formula, symmetry, system, functional, result
PbOs₂O₆, R32, -, "r2SCAN linear response, mean field", mean-field T_N from linear-response exchange constants 978 K
KFe₄AsTe₃, Amm2, -, "r2SCAN linear response, mean field", mean-field T_N from linear-response exchange constants 1576 K
Cr₃VS₄, P1̄, -, "r2SCAN linear response, mean field", mean-field T_N from linear-response exchange constants 722 K
orthorhombic YFeO3, Pnma, transition: Néel, "r2SCAN linear response, mean field", mean-field T_N from linear-response exchange constants 860 K
Sc₂VTe₄, Cm, -, "r2SCAN linear response, mean field", mean-field T_N from linear-response exchange constants 92 K
LiFeSe₂, I4̄2d, -, "r2SCAN linear response, mean field", mean-field T_N from linear-response exchange constants 1307 K
Ba₂MnTeO₆, Fm3̄m, transition: Néel, "r2SCAN linear response, mean field", mean-field T_N from linear-response exchange constants 93 K
LiCo₂FeS₄, C2, transition: Néel, r2SCAN linear response, mean-field T_N from linear-response exchange constants 989 K; Weiss temperature from linear-response exchange parameters -1049 K; linear-response magnon bandwidth W 157 meV; spin-wave velocity (linear response) 35.3 km s⁻¹
β-MnS, -, -, "r2SCAN linear response, mean field", mean-field T_N from linear-response exchange constants 389 K
NiTcO3, R3c, -, "r2SCAN linear response, mean field", mean-field T_N from linear-response exchange constants 546 K
thiospinel CoRh₂S₄, Fd3̄m, -, "r2SCAN linear response, mean field", mean-field T_N from linear-response exchange constants 333 K
CoTcO₃, R3c, -, "r2SCAN linear response, mean field", mean-field T_N from linear-response exchange constants 679 K
CaYMnGe₂, Cmcm, transition: Néel, "PBE linear response, mean field", mean-field T_N from linear-response exchange constants 660 K